1. Br<sub>2</sub>I<sub>2</sub>Se<sub>3</sub>W<sub>2</sub> (space group P1): TASK calculated E<sub>gap</sub> 0.00 eV
2. PbSi<sub>2</sub>SnTi<sub>4</sub> (space group P2/m): MACE-MPA-0 (machine-learned potential) formation energy per atom -0.25 eV atom⁻¹
3. Sr2Pd4As3 (space group I-4m2): PET-OMat-S (machine-learned potential) V/N 21.3 A^3/atom
4. Zr3TiO8 (space group P-43m), at 5 GPa: DFT-HSE06 (remark: doubtful: two programs disagree under PBEsol) electron effective mass m* 2.45 m_0